formula  symmetry  method  Mn²⁺ emission energy (r2SCAN+U) [eV]
CNGS (Ca3Ga3NbO14Si2)  -  r2SCAN+U, scaled to measurement  2.10
Ba3Ca4Mg3O24Si6Sr2  P3, trigonal  r2SCAN+U, scaled to measurement  1.88
cadmium beryllium selenide (CdBe2Se3)  Fdd2, orthorhombic  r2SCAN+U, scaled to measurement  2.14
MgAl2O4 spinel  Fd-3m  r2SCAN+U, scaled to measurement  2.43